DFT results

Q: What does DFT-r2SCAN give for Y4C2SeS in R3m, No. 160 (superlattice period 1 + 1)?
A: The volume is 19.7 Å³/atom.